First-principles data

| crystal | symmetry | case | method | remark | surface formation energy [J m-2] |
|---|---|---|---|---|---|
| KCaBrI₂ | P2₁/m, monoclinic | (010) facet, 6.9 Å thick film | HSE03 | doubtful: it includes the strain energy of another functional's geometry | 0.2 |
| Cd₃SSeTe | Imm2, orthorhombic | (100) facet, 6.5 Å thick film | WC | doubtful: it includes the strain energy of another functional's geometry | 0.3 |
| Ti₂Pt₃ | Cmcm, orthorhombic | (010) facet, 4.7 Å thick film | MACE-MPA-0 (machine-learned potential) | - | 1.3 |
| Mg₂YAs₂ | P3̄m1, trigonal | (112̄0) facet, 10.7 Å thick film | r²SCAN+D3(BJ)+SOC | doubtful: it includes the strain energy of another functional's geometry | 1.1 |
| LaFe2Si | R-3m | (11-20) surface, 6.1 Å film | HSE | doubtful: it includes the strain energy of another functional's geometry | 1.2 |
| TiRu₂Ni₃Al₄ | P4mm, tetragonal | (110) facet, 8.4 Å thick film | HSE | doubtful: it includes the strain energy of another functional's geometry | 2.1 |
| Ti₅In | Amm2, orthorhombic | (010) facet, 8.8 Å thick film | GGA-PBEsol | - | 1.8 |
| Ag₈Cu | R3̄, rhombohedral | (0001) facet, 6.9 Å thick film | HISS | doubtful: it includes the strain energy of another functional's geometry | 0.8 |
| BaMgPdAl | R3m, rhombohedral | (112̄0) facet, 6.7 Å thick film | r²SCAN+SOC | - | 0.8 |
| SrCuBi | R3m, rhombohedral | (112̄0) facet, 9.1 Å thick film | r²SCAN | - | 0.7 |
| HfSiC₂ | Pmc2₁, orthorhombic | (010) facet, 18.6 Å thick film | revTPSS | doubtful: it includes the strain energy of another functional's geometry | 2.1 |
| Y₄CoPd | C2/c, monoclinic | (001) facet, 7.6 Å thick film | LDA | doubtful: it includes the strain energy of another functional's geometry | 1.2 |